First-principles data

With r2SCAN+rVV10, we obtain for rhombohedral KNi$_5$Sb$_2$ (R-3m) (remark: the magnetic order is undecided) a maximum magnetic moment on an individual atom of 0.33 Bohr magnetons, a saturation magnetisation μ_0M_s of 0.07 T, a magnitude of the spin polarisation P at the Fermi energy of 14 % and a ferromagnetic stabilization energy relative to the lowest competing magnetic order of 0.0 meV per magnetic atom. Calculations on monoclinic LiFe$_2$As$_2$ (P2$_1$) with r²SCAN yield a maximum magnetic moment on an individual atom of 2.97 Bohr magnetons, a saturation magnetisation μ_0M_s of 0.00 T, a magnitude of the spin polarisation P at the Fermi energy of 0.0 % and a ferromagnetic stabilization energy relative to the lowest competing magnetic order of -197 meV per magnetic atom.